DFT results

Crystal; Functional; d(Mo–F) at the transition state for the bond being cleaved [Å]; F-Si bond length in the transition state (forming bond) [Å]; Absolute value of the transition-state imaginary frequency, frozen slab [cm^-1]; net Bader charge on the adsorbate in the activated complex [e]; ZPE correction to the forward barrier [eV]
MoF5* + Si* -> MoF4* + SiF* on Mo (110); rev-vdW-DF2; 2.19; 1.91; 99; -1.47; -0.03